DFT results

Compound & Case & Theory & Remark & Core-level N 1s binding-energy shift (relative to N bonded to 2 C and Hf in gaseous Hf(NEt2)4) [eV] & Initial-state part of the N 1s shift (relative to N bonded to 2 C and Hf in gaseous Hf(NEt2)4) [eV] & Final-state (screening) part of the N 1s shift (relative to N bonded to 2 C and Hf in gaseous Hf(NEt2)4) [eV] \\
\hline
SiO2(101) (α-cristobalite, single SiOH: 4.9 nm⁻²) & N atom (in C10H26HfN3; bonded to H, C and Hf; accepting an H bond from O) of the adsorbed product of the step O-Hf(NEt2)3* → O-Hf(NHEt)(NEt2)2* + CH2=CH2 (earlier: Hf(NEt2)4 binds at O-H and loses NEt2 as HNEt2), at a coverage of 0.61/nm² & r2SCAN ΔSCF on r2SCAN+rVV10 geometries & not checked against measurements; the product may have lower forms & 0.62 & 0.82 & -0.20 \\